First-principles data

NbRu2Al in P4/mmm, (110) surface, 4.4 Å film
functional: DFT (PBEsol)
average DOS within approximately ±0.2 eV of the Fermi level: 1.032 states/eV per atom

rhombohedral CuInSn intermetallic in R-3m, rhombohedral, (11-20) facet, thickness t = 6.7 Å
functional: MS0
average DOS within approximately ±0.2 eV of the Fermi level: 0.492 states/eV per atom

tetragonal MoIr$_2$Co intermetallic in I4/mmm, tetragonal, (1 0 0) facet, thickness t = 7.6 Å
functional: vdW-DF-cx
average DOS within approximately ±0.2 eV of the Fermi level: 1.320 states/eV per atom
electron spin polarization in an energy window around E$_F$: -13.19 %
maximum local spin moment: 1.508 μB

orthorhombic Ta$_5$Mo intermetallic in Cmmm, orthorhombic, (0 1 0) facet, thickness t = 13.8 Å
functional: DFT (r2SCAN)
average DOS within approximately ±0.2 eV of the Fermi level: 1.184 states/eV per atom